First-principles data

DFT (PBEsol) predicts that the band of the Si-O stretch of OH bonded to Hf and Si (one mode per cell) at the reacting site before the step O-HfCl2(OH)* + H2O → O-HfCl(OH)2* + HCl (earlier: HfCl4 binds at O-H and loses Cl as HCl, then H2O replaces the grafted group's Cl with OH, releasing HCl) on SiO₂(101) (α-cristobalite, 4.9 single silanols/nm²) (1.6 nm² cell) has a bond length averaged over the stretching bonds of 1.686 Å.